Simulation summary

Formula	System	Method	Remark	Magnitude of the vacuum potential step across the slab [eV]
unsupported 6-cation-layer Hf₀.₅Zr₀.₅O₂ (100) slab cleaved from the monoclinic P21/c phase	layered Hf/Zr ordering, 2 adsorbed H₂O per face, 27 Å² surface cell	r²SCAN on r²SCAN+rVV10 geometries	not checked against measurements; sensitive to the arrangement of H	0.00